At the PET-MAD-S 1.6 (machine-learned potential) level, MgZnLa2Ge2 [Immm] shows a bulk modulus of 52 GPa.
At the rVV10 level, orthorhombic PbS [Cmcm] shows a hole mass (harmonic mean over directions) of 0.215 m_e. In experiments on PbS (Fm-3m), the hole mass is 0.1 m_e (approximate).
According to r2SCAN+D3(BJ), MgSiO₃ post-perovskite [Cmcm] (+2.4% uniaxial strain parallel to [100]) has an electron effective mass of 0.39 m_e.
According to SevenNet-0 (machine-learned potential), monoclinic La₂Mo₂C₃ [C2/m] ((100) in-plane biaxial strain of +3%, no out-of-plane cell relaxation) has an energy relative to the unstrained cell of 19.66 meV/atom and a mean in-plane stress, positive in tension of 5.788 GPa.
At the v2-sregTM level, cubic TiAgZn₂ [Fm3̄m] shows a density of states within about 0.2 eV of the Fermi level of 0.605 states/eV per atom and a mean Fermi velocity of 3.451 10⁵ m/s.
According to r2SCAN+D3(BJ)+SOC, Ga3Al5As3Sb5 [R3m] (remark: doubtful: it includes the strain energy of another functional's geometry) has a formation energy of -0.30 eV/atom.
According to PBE0, triclinic InGaB₂P₄ [P1] has a calculated smallest direct gap of 1.948 eV.
According to DFT-PBEsol, tetragonal CoNi₂Li [P4/mmm] (remark: doubtful) has a mean distance from the Li site to its 12 nearest neighbours of 2.553 Å.